Simulation summary

O/Rh(111) (ε = +1%); RPA (GPAW, free layers: 2, k points: 12, layers: 4); O adsorption energy at 1/4 ML: -1.84 eV; O adsorption energy from 1/4 to 1/2 ML: -1.52 eV
elimination of SiF2 from F2(H3SiO)Si-SiF3; MP2 (Psi4, basis: jun-cc-pV(Q+d)Z); reaction energy: 1.245 eV